DFT results

1. zinc-blende AlAs (F-43m), -0.75% biaxial strain in the (001) plane: LDA energy relative to the unstrained cell 0.915 meV/atom, mean in-plane stress, positive in tension -0.884 GPa